Simulation summary

A C atom (in C4F5; bonded to 2 F and C) of reacted hexafluorobutadiene (split into F (on Hf) and C4F5 (on O)) on (-111) face of monoclinic-phase HfO2 hydroxylated to 2.3 terminal and 2.3 bridging OH nm⁻² with 2.3 coadsorbed H2O nm⁻² (adsorbed at an areal density of 0.76/nm²) was studied in r²SCAN ΔSCF on r²SCAN+rVV10 geometries (remark: its lab check passed, but had no case like this; other products may be lower; less sure, as electrons probably drifted into a level that the hole pulls down), where its core-level C 1s binding energy (from the vacuum level of the adsorbate-free surface, calibrated to one measured line) equals 294.02 eV.
A C atom (in C8H25HfN4; bonded to 3 H and N; one of 8 alike) of reacted Hf(NMe2)4 (turned into C8H25HfN4 (with H from the slab, on In and O)) on hydroxylated bixbyite In2O3(111), with 3.4 bridging OH per nm² (coverage 0.56 per nm²) was studied in HSE06 ΔSCF on r²SCAN+rVV10 geometries (remark: its lab check passed, but had no case like this; other products may be lower), where its core-level C 1s binding energy (from the vacuum level of the adsorbate-free surface, calibrated to one measured line) equals 289.81 eV.
A C atom (in C3H7O; bonded to 3 H and C; C-C 1.52 Å) of reacted iPrOH (split into C3H7O (on Si) and H (on N)) on bare β-Si3N4(0001) (coverage 0.67 per nm²) was studied in PBEsol ΔSCF on r²SCAN+rVV10 geometries (remark: its lab check passed, but had no case like this; the surface is metastable, as it has a lower form; other products may be lower), where its core-level C 1s binding energy (from the vacuum level of the adsorbate-free surface, calibrated to one measured line) equals 290.10 eV.
A C atom (in a molecule with no bond to the surface; bonded to O and Ru; one of 2 alike) of intact adsorbed RuCpEt(CO)2 on (101) face of alpha-cristobalite SiO2 carrying 4.9 hydroxyls per square nanometre as single silanols (adsorbed at an areal density of 0.61/nm²) was studied in PBEsol ΔSCF on r²SCAN+rVV10 geometries (remark: its lab check passed, but had no case like this), where its core-level C 1s binding energy (from the vacuum level of the adsorbate-free surface, calibrated to one measured line) equals 292.92 eV.